Computed values

According to r²SCAN, diffusion of O in bulk bcc W (remark: this method missed its lab check) has an energy of the substitutional O above the most stable state of O there of 0.28 eV and an energy of the interstitial O above the most stable state of O there of 0.00 eV. At the r²SCAN level, O diffusion along the coincidence interface of Cu(111) with Ru(0001) (matched at 13:12 surface cells, rotated by 16.1°, Ru strained by -2.7% and -2.7%) (remark: this method missed its lab check; an idealized interface; metastable, as the host can rebuild around the defect) shows an energy of the substitutional O above the most stable state of O there of 0.32 eV.